Computed values

Compound & Symmetry & Case & Method & Remark & Electron effective mass [electron masses] \\
\hline
Pb2ZrHfO6 & Fm-3m & - & r²SCAN & - & 0.29 \\
delafossite CuTaN2 & R-3m & -3% uniaxial strain along [1-100] & r²SCAN & doubtful & 0.32 \\
Ga2AlAs3 & #156 & (0001) plane strained biaxially by -1.2% & PBEsol & - & 0.06 \\
AgHgAsS3 & Cc & +0.5% biaxial strain in the (001) plane & PBE+D3(BJ) & - & 0.51 \\
BaTe2 & #140 & (001) plane strained biaxially by +2% & PBEsol & - & 0.34 \\
ZrGeCl6 & #162 & - & LDA & - & 2.19 \\
Ga4Se3S & #156 & (0001) plane strained biaxially by -1.5% & LDA & - & 0.18 \\
GeHfO4 & P-6m2 & - & PBEsol & - & 0.74 \\
Ag2PbO2 & #15 & (001) plane strained biaxially by -1.5% & PBE & - & 0.54 \\
PbLaScO4 & #107 & [001] axis strained by +3%, remaining dimensions unchanged & PBE & - & 0.44 \\
InGaAl2Sb4 & #115 & - & PBE+D3(BJ) & - & 0.03 \\
CaPbF4 & #129 & - & optB88-vdW & - & 0.63 \\
CuBiO2 & #71 & (010) plane strained biaxially by -0.75% & LAK & - & 0.42 \\
Sc4Ga3BN8 & Pm & at 6 GPa & GLLB-SC & - & 0.35 \\
HfZr2TiSe8 & #115 & - & r²SCAN & - & 0.20 \\
Hf3Si3N8 & #146 & - & mBJ & doubtful & 1.63 \\
CdSnO2 & #129 & - & PBE+D3(BJ) & - & 0.59 \\
W3MoS7Te & - & sheet & revTPSS & - & 0.37 \\
Mg5Zn2O7 & #12 & [010] axis strained by +4.5%, remaining dimensions unchanged & r²SCAN+D4 & - & 0.32 \\
ScSbO3 & R3m & - & LDA & - & 0.63 \\
Na3CuBr4 & #215 & - & r²SCAN & - & 0.36 \\
Mg4GeSiO8 & #156 & uniaxial strain ε = -0.8% along [0001] & PBEsol & - & 0.41 \\
B2Nb2SO7 & #8 & (010) plane strained biaxially by -1% & PBE & - & 2.13 \\
InAl4P2As3 & #160 & uniaxial strain ε = +1% along [0001] & PBEsol & - & 0.33 \\